Computed values

Crystal  Symmetry  System  Method  Cell volume per atom [A^3/atom]
InB3Sb2As2  Amm2  -3% biaxial strain in the (001) plane  MACE-MPA-0 (machine-learned potential)  19.0
AlHfSi  Fdd2  -  DFT-PBEsol  16.9